Sr6CSCl6 (space group P4/mmm)
functional: SevenNet-0 (machine-learned potential)
bulk modulus: 39 GPa